First-principles data

CsVTe3 (space group C2221), on the lattice of CsVSe3
functional: r²SCAN
density of electronic states g(E) within roughly 0.2 eV on either side of the Fermi level: 0.243 states/eV per atom